Computed values

HSE06 ΔSCF on r2SCAN geometries run on zinc-blende ZnS (F-43m, No. 216), P on the S site, charge -1, atom: S with 4 Zn at 2.31 to 2.38 Å, 3.8 Å from the defect (remark: such values missed their lab check, which had only other elements) finished: core-level S 2p binding-energy shift (relative to the perfect crystal) = -0.47 eV